{"compound": "C2 La6 N1 O2", "space_group": "C2/m", "method": "DFT (r2SCAN)", "elastic stiffness C11 [GPa]": 160, "elastic stiffness C12 [GPa]": 50.6, "elastic stiffness C13 [GPa]": 56.1, "elastic stiffness C22 [GPa]": 156, "elastic stiffness C23 [GPa]": 50.4, "elastic stiffness C33 [GPa]": 136}
{"compound": "lithium erbium tetraphosphate (LiErP4O12)", "space_group": "C2/c", "method": "DFT (r2SCAN)", "remark": "4f levels left out", "energy above hull (E_hull) [meV per atom]": 0.0, "calculated density [g/cm^3]": 3.73}
{"compound": "Ca1 Ga1 Ge1", "space_group": "P6_3/mmc", "method": "DFT (r2SCAN)", "perceptual lightness L*": 77, "CIELAB a*": 1, "CIE b*": 1, "CIE 1976 a,b chroma": 2}
{"compound": "ordered Ta0.5Nb0.5FeSb", "space_group": "Pm", "method": "DFT (r2SCAN)", "energy above hull (E_hull) [meV per atom]": 0.0, "cohesive energy (E_coh) [eV/atom]": 5.02, "calculated density [g/cm^3]": 10.07, "energy of formation including the spin-orbit interaction [eV/atom]": -0.219}
{"compound": "S27 Sb17", "space_group": "P1", "method": "r2SCAN+rVV10", "saturation magnetization [T]": 0.010, "degree of spin polarisation at the Fermi energy [%]": 10}
{"compound": "Cu1 Rh2 Si1", "space_group": "P4/mmm", "method": "DFT (r2SCAN)", "E_f [eV/atom]": -0.53}
{"compound": "Ge1 La1 Sc1", "space_group": "P4/nmm", "method": "DFT (r2SCAN)", "5d-projected electron count per La site in the occupied bands": 2.2, "occupied La 5d band centre relative to EF [eV]": -1.80, "4f-projected electron count per La site in the occupied bands": 0.1, "occupied La 4f band centre relative to EF [eV]": -1.47, "3d-projected electron count per Sc site in the occupied bands": 1.8, "occupied Sc 3d band centre relative to EF [eV]": -1.66}
{"compound": "B12 H12 Ho1", "space_group": "C2/c", "method": "DFT (r2SCAN)", "effective mass of electrons in the layer plane [m0]": 1.4, "electron effective mass for density of states calculations [m0]": 1.6, "conduction-band effective DOS at 300 K [cm⁻³]": 5e+19, "energy offset of the next same-spin conduction band [eV]": 0.04, "mh* [m0]": 5.3, "hole eff. mass (in-plane) [m0]": 3.6}
{"compound": "BaSn2BrF5", "space_group": "P4/nmm", "method": "DFT (r2SCAN)", "calculated electronic band gap [eV]": 2.96}
{"compound": "BaAgCmSe3", "space_group": "Cmcm", "method": "r2SCAN+rVV10", "me* [m0]": 0.78}
{"compound": "C20H12N2O8", "space_group": "P-1", "method": "r2SCAN+rVV10", "electron effective mass me* at 7° from a [m0]": 4.0, "electron effective mass me* at 13° from c [m0]": 5.3}
{"compound": "Nb4 Ta5 V1", "space_group": "P4/mmm", "method": "DFT (r2SCAN)", "total DOS at the Fermi energy calculated with SOC [per eV per atom]": 1.24, "cohesion energy calculated with SO coupling [eV/atom]": 6.76}
{"compound": "Ca2 N4 Na1 Tc1", "space_group": "Pmn2_1", "method": "DFT (r2SCAN)", "E_f [eV/atom]": -0.81}
{"compound": "Au1 Mo1 Pd2", "space_group": "R3m", "method": "DFT (r2SCAN)", "real dielectric function ε1(633 nm)": -4.2, "imaginary part of the dielectric constant at a wavelength of 633 nm": 21}
{"compound": "Ba2SrPd4Sb3", "space_group": "P-4m2", "method": "r2SCAN+rVV10", "average volume per atom [Å³ per atom]": 25.3}
{"compound": "Cr1 Cs1 O6 U1", "space_group": "P2_1/c", "method": "r2SCAN+U shifted to the HSE06 gap", "energy at which direct absorption first reaches 1 per micrometre [eV]": 3.50, "calculated blueshift of the absorption onset from the bandgap [eV]": 0.00, "energy at which direct absorption first reaches 10 per micrometre [eV]": 4.49, "α at 589 nm (direct transitions only) [per μm]": 0.00, "maximum theoretical PV efficiency for a 0.5-micrometer-thick absorber (direct absorption only) [%]": 1.2}